| compound | space group | system | theory | remark | result |
|---|---|---|---|---|---|
| α-SnO | - | substitutional fluorine impurity at the oxygen site, growth conditions chosen to minimise the dopant's formation energy, chemical potentials of -3.67 eV (F) and -2.93 eV (O) referenced to the elements | r2SCAN+rVV10 with HSE06 band edges + a hydrogenic model with r2SCAN's band mass | an unsure finite-size correction; not checked against measurements | ΔE_f(q = 0) with the Fermi energy at the VBM 0.54 eV |
| Pb2ZrTiO6 | R3m, #160 | substitutional niobium impurity at the titanium site, growth conditions chosen to minimise the dopant's formation energy, chemical potentials of -4.46 eV (Nb) and -5.26 eV (Ti) referenced to the elements | r2SCAN with HSE06 band edges | not checked against measurements | ΔE_f(q = +1) with the Fermi energy at the VBM -2.32 eV; formation energy with the Fermi level at midgap -0.38 eV |
| ferroelectric orthorhombic ZrO2 | - | substitutional antimony impurity at the zirconium site, growth conditions chosen to minimise the dopant's formation energy, chemical potentials of -0.57 eV (Sb) and -7.27 eV (Zr) referenced to the elements | r2SCAN with HSE06 band edges | not checked against measurements | ΔE_f(q = +1) with the Fermi energy at the VBM -2.14 eV; ΔE_f(q = 0) with the Fermi energy at the VBM 1.33 eV; ΔE_f(q = -1) with the Fermi energy at the VBM 4.27 eV; formation energy with the Fermi level at midgap 0.61 eV |
| cubic SrTiO3 | Pm-3m, #221 | substitutional magnesium impurity at the titanium site, growth conditions chosen to minimise the dopant's formation energy, chemical potentials of -4.85 eV (Mg) and -8.87 eV (Ti) referenced to the elements | r2SCAN with HSE06 band edges | not checked against measurements | ΔE_f(q = 0) with the Fermi energy at the VBM 2.62 eV; ΔE_f(q = -2) with the Fermi energy at the VBM 3.40 eV; formation energy with the Fermi level at midgap 0.07 eV |
| bixbyite In2O3 | Ia-3 | Br on O's site, in the growth that favours it most, with chemical potentials relative to the elements of -1.37 eV for Br and -2.98 eV for O | r2SCAN with HSE06 band edges + a hydrogenic model with r2SCAN's band mass | not converged with the cell's size; not checked against measurements | ΔE_f(q = 0) with the Fermi energy at the VBM 2.56 eV |
| In4AsP3 | P-43m, #215 | substitutional germanium impurity at the phosphorus site, alloy with ordered site occupancies, growth conditions best suited to forming the defect, μ_Ge − μ_Ge(elemental) = 0 eV, μ_P − μ_P(elemental) = -0.7 eV | r2SCAN+rVV10 with HSE06 band edges | not converged with the cell's size; not checked against measurements | ΔE_f(q = 0) with the Fermi energy at the VBM 1.13 eV |
| Ge | - | substitutional titanium, growth conditions chosen to minimise the dopant's formation energy, chemical potentials of -1.34 eV (Ti) and 0 eV (Ge) referenced to the elements | r2SCAN with HSE06 band edges | an unsure finite-size correction; not checked against measurements | ΔE_f(q = +2) with the Fermi energy at the VBM 3.54 eV; ΔE_f(q = 0) with the Fermi energy at the VBM 2.74 eV; ΔE_f(q = -1) with the Fermi energy at the VBM 3.79 eV; ΔE_f(q = -2) with the Fermi energy at the VBM 4.61 eV; ΔE_f(q = -3) with the Fermi energy at the VBM 6.00 eV; formation energy with the Fermi level at midgap 2.74 eV |
| HfZrO4 | P-1, #2 | substitutional antimony impurity at the hafnium site, alloy with ordered site occupancies, growth conditions best suited to forming the defect, μ_Sb − μ_Sb(elemental) = -0.57 eV, μ_Hf − μ_Hf(elemental) = -7.48 eV | r2SCAN with HSE06 band edges | not checked against measurements | ΔE_f(q = +1) with the Fermi energy at the VBM -2.07 eV; ΔE_f(q = 0) with the Fermi energy at the VBM 1.30 eV; ΔE_f(q = -1) with the Fermi energy at the VBM 4.20 eV; formation energy with the Fermi level at midgap 0.62 eV |
| In3AlAs4 | P-43m, #215 | substitutional carbon impurity at the arsenic site, alloy with ordered site occupancies, growth conditions best suited to forming the defect, μ_C − μ_C(elemental) = 0 eV, μ_As − μ_As(elemental) = -0.72 eV | r2SCAN+rVV10 with HSE06 band edges | not checked against measurements | ΔE_f(q = -1) with the Fermi energy at the VBM 2.76 eV; formation energy with the Fermi level at midgap 2.24 eV |
| HfO2 | P42/nmc, #137 | interstitial iron atom, under the most favourable growth conditions for the dopant, Δμ_Fe = 0 eV relative to the elemental phase | r2SCAN with HSE06 band edges | a lower state may be missing; an unsure finite-size correction; not checked against measurements | ΔE_f(q = +6) with the Fermi energy at the VBM -11.93 eV |
| tetragonal GeO2 | - | substitutional chlorine impurity at the oxygen site, growth conditions chosen to minimise the dopant's formation energy, chemical potentials of -1.37 eV (Cl) and -2.73 eV (O) referenced to the elements | r2SCAN with HSE06 band edges | not converged with the cell's size; not checked against measurements | ΔE_f(q = +1) with the Fermi energy at the VBM 0.96 eV; formation energy with the Fermi level at midgap 2.84 eV |
| alpha-quartz SiO2 | - | interstitial carbon atom, under the most favourable growth conditions for the dopant, Δμ_C = 0 eV relative to the elemental phase | r2SCAN with HSE06 band edges | a lower state may be missing; an unsure finite-size correction; not checked against measurements | ΔE_f(q = +4) with the Fermi energy at the VBM -1.41 eV |
| beta-Si3N4 | - | substitutional phosphorus impurity at the silicon site, growth conditions chosen to minimise the dopant's formation energy, chemical potentials of 0 eV (P) and -1.6 eV (Si) referenced to the elements | r2SCAN with HSE06 band edges | an unsure finite-size correction; not checked against measurements | ΔE_f(q = -3) with the Fermi energy at the VBM 16.71 eV |
| cristobalite-like GeSe2 | I-42d | Mo on Ge's site, in the growth that favours it most, with chemical potentials relative to the elements of -1.42 eV for Mo and -0.06 eV for Ge | r2SCAN+rVV10 with HSE06 band edges | not checked against measurements | ΔE_f(q = +2) with the Fermi energy at the VBM 1.19 eV; ΔE_f(q = +1) with the Fermi energy at the VBM 1.22 eV; ΔE_f(q = 0) with the Fermi energy at the VBM 2.13 eV; ΔE_f(q = -1) with the Fermi energy at the VBM 3.78 eV; ΔE_f(q = -2) with the Fermi energy at the VBM 5.55 eV; ΔE_f(q = -3) with the Fermi energy at the VBM 7.97 eV |
| 3C-SiC | - | substitutional iron impurity at the carbon site, growth conditions chosen to minimise the dopant's formation energy, chemical potentials of -0.17 eV (Fe) and -0.22 eV (C) referenced to the elements | r2SCAN with HSE06 band edges | not checked against measurements | ΔE_f(q = +2) with the Fermi energy at the VBM 2.73 eV; ΔE_f(q = +1) with the Fermi energy at the VBM 3.80 eV; ΔE_f(q = 0) with the Fermi energy at the VBM 5.53 eV; formation energy with the Fermi level at midgap 4.91 eV |
| HfSiO4 | I41/amd, #141 | substitutional boron impurity at the silicon site, growth conditions chosen to minimise the dopant's formation energy, chemical potentials of -4.8 eV (B) and -7.1 eV (Si) referenced to the elements | r2SCAN with HSE06 band edges | not checked against measurements | ΔE_f(q = +1) with the Fermi energy at the VBM 1.36 eV; ΔE_f(q = -1) with the Fermi energy at the VBM 3.32 eV; formation energy with the Fermi level at midgap -0.30 eV |
| 2H-WSe2 | P63/mmc, #194 | substitutional copper impurity at the tungsten site, growth conditions chosen to minimise the dopant's formation energy, chemical potentials of -0.31 eV (Cu) and -1.7 eV (W) referenced to the elements | r2SCAN+rVV10 with HSE06 band edges | not checked against measurements | ΔE_f(q = +1) with the Fermi energy at the VBM 3.13 eV; ΔE_f(q = 0) with the Fermi energy at the VBM 3.19 eV; ΔE_f(q = -1) with the Fermi energy at the VBM 3.82 eV; ΔE_f(q = -2) with the Fermi energy at the VBM 4.98 eV; ΔE_f(q = -3) with the Fermi energy at the VBM 6.65 eV; formation energy with the Fermi level at midgap 3.07 eV |
| GaAl7N8 | Cm | interstitial Na, an ordered alloy, in the growth that favours it most, with chemical potentials relative to the elements of -0.15 eV for Na | r2SCAN with HSE06 band edges | a lower state may be missing; not checked against measurements | ΔE_f(q = +1) with the Fermi energy at the VBM 1.90 eV; formation energy with the Fermi level at midgap 4.51 eV |
| GaN | - | interstitial tantalum atom, under the most favourable growth conditions for the dopant, Δμ_Ta = -1.4 eV relative to the elemental phase | r2SCAN with HSE06 band edges | a lower state may be missing; not checked against measurements | ΔE_f(q = +1) with the Fermi energy at the VBM 7.77 eV |
| 2H-MoS2 | P63/mmc | interstitial Cu, in the growth that favours it most, with chemical potentials relative to the elements of 0 eV for Cu | r2SCAN+rVV10 with HSE06 band edges | a lower state may be missing; not checked against measurements | ΔE_f(q = +1) with the Fermi energy at the VBM 0.13 eV; ΔE_f(q = -1) with the Fermi energy at the VBM 3.22 eV; formation energy with the Fermi level at midgap 0.87 eV |
| sinoite (Si2ON2) | - | substitutional chlorine impurity at the oxygen site, growth conditions chosen to minimise the dopant's formation energy, chemical potentials of -1.86 eV (Cl) and -4.66 eV (O) referenced to the elements | r2SCAN with HSE06 band edges | not converged with the cell's size; not checked against measurements | ΔE_f(q = +1) with the Fermi energy at the VBM -1.22 eV; ΔE_f(q = 0) with the Fermi energy at the VBM 3.72 eV; ΔE_f(q = -1) with the Fermi energy at the VBM 6.90 eV; formation energy with the Fermi level at midgap 2.09 eV |
| rhombohedral LiNbO3 | R3c, #161 | substitutional tungsten impurity at the niobium site, growth conditions chosen to minimise the dopant's formation energy, chemical potentials of 0 eV (W) and -2.36 eV (Nb) referenced to the elements | r2SCAN with HSE06 band edges | not checked against measurements | ΔE_f(q = +1) with the Fermi energy at the VBM -3.77 eV; ΔE_f(q = 0) with the Fermi energy at the VBM 0.46 eV; formation energy with the Fermi level at midgap -1.26 eV |
| diamond cubic Si | Fd-3m | interstitial Pd, in the growth that favours it most, with chemical potentials relative to the elements of -1.02 eV for Pd | r2SCAN with HSE06 band edges | a lower state may be missing; not checked against measurements | ΔE_f(q = +2) with the Fermi energy at the VBM 2.12 eV; ΔE_f(q = 0) with the Fermi energy at the VBM 1.78 eV; formation energy with the Fermi level at midgap 1.78 eV |
| MgAl2O4 spinel | Fd-3m, #227 | interstitial copper atom, under the most favourable growth conditions for the dopant, Δμ_Cu = 0 eV relative to the elemental phase | r2SCAN with HSE06 band edges | a lower state may be missing; an unsure finite-size correction; not checked against measurements | ΔE_f(q = +3) with the Fermi energy at the VBM -2.10 eV |
| ZnInGaO4 | R3m, #160 | interstitial platinum atom, under the most favourable growth conditions for the dopant, Δμ_Pt = 0 eV relative to the elemental phase | r2SCAN with HSE06 band edges | a lower state may be missing; an unsure finite-size correction; not checked against measurements | ΔE_f(q = +4) with the Fermi energy at the VBM -2.18 eV; ΔE_f(q = +3) with the Fermi energy at the VBM -0.91 eV |
| alpha-GeSe | Pnma | La on Ge's site, in the growth that favours it most, with chemical potentials relative to the elements of -5.33 eV for La and 0 eV for Ge | r2SCAN+rVV10 with HSE06 band edges | not converged with the cell's size; not checked against measurements | ΔE_f(q = +1) with the Fermi energy at the VBM 0.33 eV; formation energy with the Fermi level at midgap 1.01 eV |
| Al7BN8 | Cm, #8 | substitutional arsenic impurity at the boron site, alloy with ordered site occupancies, growth conditions best suited to forming the defect, μ_As − μ_As(elemental) = 0 eV, μ_B − μ_B(elemental) = -1.72 eV | r2SCAN with HSE06 band edges | the host itself is unstable; the chemical potentials are unsure; not checked against measurements | ΔE_f(q = +2) with the Fermi energy at the VBM -3.87 eV; ΔE_f(q = +1) with the Fermi energy at the VBM -0.97 eV; ΔE_f(q = 0) with the Fermi energy at the VBM 1.46 eV; ΔE_f(q = -1) with the Fermi energy at the VBM 5.53 eV; ΔE_f(q = -2) with the Fermi energy at the VBM 9.40 eV; formation energy with the Fermi level at midgap 1.21 eV |
| ceria (CeO2) | Fm-3m | H on O's site, in the growth that favours it most, with chemical potentials relative to the elements of -0.71 eV for H and -3.28 eV for O | r2SCAN with HSE06 band edges | not checked against measurements | ΔE_f(q = +3) with the Fermi energy at the VBM -6.68 eV; ΔE_f(q = +1) with the Fermi energy at the VBM -1.94 eV; formation energy with the Fermi level at midgap -1.24 eV |
| zinc blende GeSi | - | substitutional lead impurity at the silicon site, growth conditions chosen to minimise the dopant's formation energy, chemical potentials of 0 eV (Pb) and 0 eV (Si) referenced to the elements | r2SCAN with HSE06 band edges | not checked against measurements | ΔE_f(q = 0) with the Fermi energy at the VBM 1.06 eV; formation energy with the Fermi level at midgap 1.06 eV |
| cubic Y2O3 | Ia-3, #206 | substitutional copper impurity at the yttrium site, substitutional 8a site bonded to 6 O, mean bond length at the site 2.28 Å, chemical-potential limit that minimises the formation energy, μ_Cu − μ_Cu(elemental) = -0.48 eV, μ_Y − μ_Y(elemental) = -8.04 eV | r2SCAN with HSE06 band edges | an unsure finite-size correction; not checked against measurements | ΔE_f(q = -4) with the Fermi energy at the VBM 19.77 eV |
| CuAu-ordered GaAlAs2 | - | substitutional rhodium impurity at the gallium site, ordered alloy, elemental reference states for all atomic chemical potentials | HSE06 | a hybrid suits this metal reservoir poorly; not checked against measurements | ΔE_f(q = -2) with the Fermi energy at the VBM 4.45 eV |
| orthorhombic Ta3N5 | - | interstitial ruthenium atom, under the most favourable growth conditions for the dopant, Δμ_Ru = 0 eV relative to the elemental phase | r2SCAN with HSE06 band edges | a lower state may be missing; an unsure finite-size correction; not checked against measurements | ΔE_f(q = +6) with the Fermi energy at the VBM -2.85 eV; ΔE_f(q = +5) with the Fermi energy at the VBM -2.84 eV |